Simulation summary

formula	space group	method	volume per atom [Å^3/atom]
cubic TlTaO₃	Pm3̄m, no. 221	r2SCAN+rVV10	13